amorphous InGaZnO4 of low density (5.53 g/cm³), O atom (bonded to 2 In and 2 Zn at 1.99 to 2.16 Å), defect-free, quenched sample 4 | HSE06 on r2SCAN geometries (remark: such values missed their lab check; a learned potential made the glass) | C_Q (e²qQ/h) of ¹⁷O -1.95 MHz